First-principles data

With LAK on r2SCAN geometries, we obtain for an O atom (bonded to 1 Ga and 3 Zn; 2.91 Å from the defect) at interstitial H (charge -1; as H on metal; nearest metals Zn at 1.7 Å, In at 1.9 Å, Zn at 2.3 Å, Zn at 2.9 Å and Ga at 3.1 Å) in In-Ga-Zn oxide (amorphous, 1:1:2 metal atomic ratio) (remark: such values missed their lab check; a learned potential made the glass; usually not the lowest form at this charge; includes a lasting rearrangement of the glass; the sign means little, as η is near 1) a quadrupole coupling C_Q of ¹⁷O of -1.13 MHz. With rev-vdW-DF2, we obtain for CH3NC(CH3)NCH on Ru(10-15) a net Bader charge on the adsorbate of -0.69 e, a work function change on adsorption (one adsorbate per 1.35 nm²) of -0.78 eV and a highest harmonic wavenumber of the adsorbate of 3047 cm-1. With harmonic transition-state theory on rev-vdW-DF2, we obtain for decomposition of surface-bound SiHI2 to SiI2* and H* on Ru/Si-terminated CsCl-type RuSi (110) (remark: this method missed its lab check on barriers) a log10 of the forward rate constant in s⁻¹ (200 °C) of 6.0, a log10 of the forward rate constant in s⁻¹ (300 °C) of 7.3, a log10 of the forward rate constant in s⁻¹ (400 °C) of 8.3 and a log10 of the backward rate constant in s⁻¹ (300 °C, per site at unit coverages) of 10.1. Calculations on an O atom (bonded to 1 In and 2 Ga; 3.50 Å from the defect) at interstitial H (charge -1; as H on metal; nearest metals Ga at 1.7 Å, Zn at 1.7 Å, In at 3.0 Å, Ga at 3.0 Å and In at 3.2 Å) in In-Ga-Zn oxide (amorphous, 2:2:1 metal atomic ratio) with r2SCAN (remark: such values missed their lab check; a learned potential made the glass; usually not the lowest form at this charge; includes a lasting rearrangement of the glass; the sign means little, as η is near 1) yield a quadrupole coupling C_Q of ¹⁷O of 4.16 MHz and a field-gradient asymmetry η of 0.92. With HSE06-D3//r2SCAN+rVV10, we obtain for SiH2I2 adsorbed on Si(100)-(2×1), with one H on each dimer atom (coverage 0.85 per nm², intact) (remark: not checked against measurements) an adsorption energy (negative if bound) of -0.62 eV. Calculations on a C atom (bonded to 3 H and C; one of 2 alike) of intact adsorbed acetylacetone (enol) on bare Ge(100), with buckled dimers (p(2×2)) (coverage 0.78 per nm²) with HSE06 ΔSCF on r2SCAN+rVV10 geometries yield a core-level C 1s binding energy (from the vacuum level of the adsorbate-free surface, calibrated to one measured line) of 289.46 eV. Calculations on the reaction GaI2* + F* + HI(g) → GaI3* + HF(g) at a top Ga atom (originally bonded to 5 F) on (01-12) GaF3 at the fivefold site (in-plane supercell area: 2.01 nm2) with HSE06-D3(BJ)//r2SCAN+rVV10 (remark: not checked against measurements; a state may be metastable) yield a reaction energy of the ligand's uptake of 0.38 eV. With r2SCAN with half a core hole, we obtain for an O atom (neighbours Ga at 1.82 Å (which has 4 O), Zn at 1.85 Å (4 O), In at 2.22 Å (4 O); 3.37 Å from the defect) at an O vacancy (charge 0; the missing O was bonded to 3 In and 1 Ga; nearest metals Ga at 1.5 Å, In at 1.8 Å, In at 2.3 Å, In at 2.8 Å and In at 3.8 Å) in In-Ga-Zn oxide (amorphous, 4:1:1 metal atomic ratio) (broadening of 1 eV, energy axis shifted so the ZnO peak matches experiment) (remark: such values missed their lab check; a learned potential made the glass) an onset of the O K-edge absorption (where the cross-section reaches 0.25 Mb) of 531.74 eV, a centroid of the O K-edge absorption (over 528 to 548 eV) of 539.00 eV, a peak energy of the O K-edge absorption (1st of 3 peaks) of 535.0 eV, a peak energy of the O K-edge absorption (2nd of 3 peaks) of 536.7 eV and a peak energy of the O K-edge absorption (3rd of 3 peaks) of 546.5 eV. Calculations on hexafluorobutadiene adsorbed on amorphous HfO2 with 6.7 OH per nm² (molecularly adsorbed at 0.84 per nm²) with r2SCAN+rVV10 (remark: one small patch, and a learned potential made the glass) yield a deformation energy of the surface of 0.03 eV, a deformation energy of the adsorbate of 0.08 eV, an interaction energy of the deformed adsorbate and surface of -0.97 eV and a nonlocal dispersion term of the adsorption energy of -0.56 eV. With r2SCAN+rVV10, we obtain for a Se atom (in Cl2HHfSe; bonded to H and Hf; accepting an H bond from O) of the adsorbed product of the step O-HfCl3* + H2Se → O-HfCl2(SeH)* + HCl (earlier: HfCl4 binds at O-H and loses Cl as HCl) on low-cristobalite SiO2 (101) facet terminated by single silanols at 4.9/nm² (θ = 0.61 nm⁻²) (remark: the product may have lower forms) a bond length Se-H of 1.47 Å, a bond length Se-Hf of 2.61 Å, a hydrogen-bond length from H to its acceptor (accepted from O) of 2.35 Å and a height above the adsorbate-free surface's top heavy atom of 1.9 Å. With HSE06 ΔSCF on r2SCAN+rVV10 geometries, we obtain for a Cl atom (bonded to Hf, and to Ga of the surface) of intact adsorbed HfCl4 on bare amorphous InGaZnO4 (coverage 0.86 per nm²) (remark: not checked against measurements; one small patch, and a learned potential made the glass) a core-level Cl 2p3/2 binding-energy shift (relative to Cl bonded to Hf in gaseous HfCl4) of -1.36 eV. With r2SCAN, we obtain for heavily boron-doped 3C-SiC (F-43m) with 1.56% carbon-site substitution (7.6×10²⁰ cm⁻³) (periodic dopants in the neutral charge state, lattice vectors of the r2SCAN-relaxed undoped host, spin-orbit effects omitted) (remark: not checked against measurements; its carriers are neither clearly free nor bound; the valence band edge is ill-defined) a calculated mean energy of the majority-spin impurity band in the gap (above the valence band edge) of 0.11 eV, a calculated bottom of the majority-spin impurity band in the gap (above the valence band edge) of 0.04 eV, a calculated top of the majority-spin impurity band in the gap (above the valence band edge) of 0.19 eV, a filling of the majority-spin impurity band in the gap of 95 %, a share on B of the majority-spin impurity band in the gap of 13 % and a share on B's neighbors of the majority-spin impurity band in the gap of 13 %.